Within HSE06, ordered SrSn₂Sb₀.₅As₁.₅ (#8) is found to have a mixing energy relative to SrSn₂Sb₂ and SrSn₂As₂ in the R3̄m structure of 10.27 meV atom⁻¹.